Task: estimate the LDA result for the silver barium cobalt hydride AgBaCoH6 (F-43m).
Answer: computed minimum direct band gap 1.980 eV

Q: What does DD-r2SCANH give for CSe2 (P42/mnm)?
A: The computed minimum direct band gap is 4.609 eV.